DFT results

r2SCAN predicts that BaCaMn4As4 (Pm) (-1% biaxial strain in the (001) plane) has a computed band-gap energy of 0.00 eV.

HSE06 gives BeCdZn2TeSe3 (#6) a ρ of 5.272 g/cm^3, a ⟨dNN⟩ of 2.429 Å, a lattice constant a of 7.048 Å, a cell parameter along the b axis of 4.077 Å, a length of lattice vector c of 13.72 Å and a conventional unit cell angle β of 99.94 °.